{"formula": "rhombohedral Ga2NP", "sg": "R3m", "case": "ε_biax = -1.5% in the (0001) plane", "xc": "LDA", "energy relative to the unstrained cell [meV/atom]": 5.269, "mean in-plane stress, positive in tension [GPa]": -3.799}